DFT results

thiospinel CuRh$_{2}$S$_{4}$
functional: anisotropic Eliashberg theory in r2SCAN
anisotropic Eliashberg T$_{c}$ (r2SCAN): 3.2 K
measured: superconducting temperature = 4.8 K